monoclinic Cs2PbHgCl6 (#12) by r2SCAN+rVV10 -> density 4.77 g cm⁻³, energy relative to competing phases 28 meV per atom, E_coh per atom 2.97 eV atom⁻¹
orthorhombic B3O4F (#36), treated as non-magnetic by r2SCAN+rVV10 -> density 2.05 g cm⁻³, E_coh per atom 6.52 eV atom⁻¹
rhombohedral CrGe3Te2 (#166) by r2SCAN+rVV10 -> density 5.80 g cm⁻³, E_coh per atom 3.66 eV atom⁻¹, total density of states (TDOS) at EF 0.134 per eV per atom
orthorhombic AsCl3 (#19) by r2SCAN+D4 -> density 2.65 g cm⁻³, energy relative to competing phases -300 meV per atom
hexagonal EuIn2 (#191) by PBE -> density 7.51 g cm⁻³, energy relative to competing phases 47 meV per atom, E_coh per atom 2.64 eV atom⁻¹, total density of states (TDOS) at EF 0.67 per eV per atom
tetragonal ScRe (#129), treated as non-magnetic by r2SCAN -> density 9.89 g cm⁻³, E_coh per atom 5.94 eV atom⁻¹, total density of states (TDOS) at EF 0.55 per eV per atom
HfGeS3 (P21/m) by r2SCAN+rVV10 -> density 5.17 g cm⁻³, energy relative to competing phases 3 meV per atom, E_coh per atom 5.20 eV atom⁻¹
rhombohedral Sr2Ag9Zn8 (#166) by r2SCAN -> density 7.88 g cm⁻³, energy relative to competing phases 45 meV per atom, E_coh per atom 2.30 eV atom⁻¹, total density of states (TDOS) at EF 0.30 per eV per atom
tetragonal Mn2Cu2SbP (#99) by r2SCAN -> density 6.30 g cm⁻³, E_coh per atom 3.51 eV atom⁻¹, total density of states (TDOS) at EF 0.053 per eV per atom
CsMn2F6 (Imma) by r2SCAN+U -> density 3.97 g cm⁻³, energy relative to competing phases -12 meV per atom
tetragonal UMgSn (#139) by PBE -> density 8.25 g cm⁻³, energy relative to competing phases 175 meV per atom, E_coh per atom 3.60 eV atom⁻¹, total density of states (TDOS) at EF 1.47 per eV per atom
tetragonal CaNiRhP2 (#139) by r2SCAN -> density 5.82 g cm⁻³, energy relative to competing phases 49 meV per atom, E_coh per atom 4.75 eV atom⁻¹, total density of states (TDOS) at EF 0.25 per eV per atom
orthorhombic Cs2LuAgC6 (#44) by r2SCAN -> density 3.30 g cm⁻³, E_coh per atom 5.12 eV atom⁻¹
cubic RbVCl6 (#216) by PBE -> density 2.20 g cm⁻³, energy relative to competing phases 0 meV per atom, E_coh per atom 3.14 eV atom⁻¹
orthorhombic Li2BaSi (#59) by HSE06 -> density 3.04 g cm⁻³, energy relative to competing phases -30 meV per atom [lab value: density 2.99 g/cm³ (X-ray density)]
triclinic PdPt2I6 (#2) by r2SCAN+rVV10 -> density 7.10 g cm⁻³, energy relative to competing phases 38 meV per atom, E_coh per atom 2.99 eV atom⁻¹